Simulation summary

A (1 1 0)-oriented surface of Hg1 Te2 Zn1 (Pmc2_1) (outermost layer Hg1 Te2 Zn1, subsurface Hg1 Te2 Zn1, from the bulk band edges) was studied in r²SCAN+rVV10, where its E_vac − E_CBM equals 4.59 eV.

Within HSE, a (1 1 1)-oriented surface of type-II clathrate germanium (outermost layer 6 Ge, subsurface 3 Ge, from the bulk band edges) is found to have an E_vac − E_CBM of 4.06 eV. In the lab, Ge (diamond, Fd-3m) shows an electron affinity of 4.1 eV (300 K).

The (001) surface of Sr3SnS4 (I4/mmm) (ending in SrSnS2 over Sr2S2, from the bulk band edges) was studied in r²SCAN+rVV10, where its E_vac − E_CBM equals 2.90 eV.

Within HSE, a (0 1 0)-oriented surface of antipolar orthorhombic hafnium(IV) oxide (outermost layer O, subsurface Hf, O and O, from the bulk band edges) is found to have an E_vac − E_CBM of 2.69 eV. Measurements on HfO2 (phase not stated) find an electron affinity of 2.5 eV.